First-principles data

1. PuSc4 in Amm2: DFT (PBE) net moment 0.00 μB/atom
2. CaInBr3 in Cmcm, #63: derived from G0W0 with the Bethe-Salpeter equation (from r2SCAN) theoretical mismatch between the optical gap and 3.1 eV 1.39 eV
3. Rb2Pd3Se4 in Fmmm, #69: DFT (r2SCAN) energy of formation -0.83 eV/atom
4. WICl3 in C2/m, #12: HSEsol net moment 0.00 μB/atom
5. BYF in C2/m, #12: DFT (r2SCAN) centre of the filled Ba p states -8.45 eV
6. NOI in Pnma: r2SCAN+D4 theoretical band gap 1.23 eV
7. PbGe2O6 in P-31m, #162: AFQMC on cohesion (with the RPA's size correction) cohesive energy by AFQMC 4.69 eV per atom, share of the cohesive energy that comes from correlation 49 %
8. AcCrReO6 in F-43m, #216: DFT (r2SCAN) net moment 0.22 μB/atom